Calculated properties

- HgZn₄O₅ [C2/c]: DFT (r2SCAN) volume per atom 13.0 Å3/atom
- NbBeB [P6̄m2]: phonons alone in r2SCAN, at 300 K electron mean free path λ at 300 K (r2SCAN) 42.2 nm